Computed values

ωB97M-V//ωB97X-D3(BJ) gives the gas-phase dissociative electron attachment e⁻ + ZnMe(dmp) → Zn(dmp) + CH3⁻ (dmp: 3-dimethylaminopropyl) (remark: not checked against measurements) a thermochemical threshold energy at 0 K of 3.17 eV.
r2SCAN-D4//ωB97X-D3(BJ) predicts that the gas-phase dissociative ionization e⁻ + SnMeBr → SnMe + Br⁺ + 2 e⁻ (remark: not checked against measurements) has a thermochemical threshold energy at 0 K of 15.32 eV.
B2GP-PLYP-D3(BJ)//ωB97X-D3(BJ) gives the gas-phase dissociative ionization e⁻ + Ni(CO)3(NCMe) → Ni(CO)3⁺ + MeCN + 2 e⁻ (NCMe: acetonitrile) (remark: not checked against measurements; the double hybrid and the other functionals disagree) a thermochemical threshold energy at 0 K of 10.71 eV.
CCSD(T)//ωB97X-D3(BJ) predicts that the gas-phase dissociative electron attachment e⁻ + Si(allyl)Cl3 → Si(allyl)Cl2⁻ (rearranged) + Cl (remark: not checked against measurements) has a thermochemical threshold energy at 0 K of 2.39 eV.
B2GP-PLYP-D3(BJ)//ωB97X-D3(BJ) gives gas-phase negative ion formation via e⁻ + LuOCl → LuO + Cl⁻ (remark: not checked against measurements) a thermochemical threshold energy at 0 K of 0.84 eV.
PBE0-D3(BJ)//ωB97X-D3(BJ) predicts that the gas-phase dissociative ionization e⁻ + As(tBu)Cl2 → As(tBu)Cl + Cl⁺ + 2 e⁻ (remark: not checked against measurements) has a thermochemical threshold energy at 0 K of 16.33 eV.
CCSD(T)//ωB97X-D3(BJ) predicts that the gas-phase ion-pair formation e⁻ + SeH(OEt) → SeH⁻ + OEt⁺ (rearranged) + e⁻ (remark: not checked against measurements) has a thermochemical threshold energy at 0 K of 6.39 eV.
ωB97M-V//ωB97X-D3(BJ) predicts that the gas-phase dissociative ionization e⁻ + AlBr3(SMe2) → AlBr3 + Me2S⁺ + 2 e⁻ (remark: not checked against measurements) has a thermochemical threshold energy at 0 K of 9.82 eV.